Computed values

| crystal | symmetry | system | theory | calculated band gap [eV] |
|---|---|---|---|---|
| Sc$_7$InN$_8$ | #12 | - | HSE06 | 1.51 |
| Hf$_2$Sn$_2$TeS$_3$Se$_4$ | - | two-dimensional crystal, ε$_{biax}$ = +1% in plane | PBEsol | 0.21 |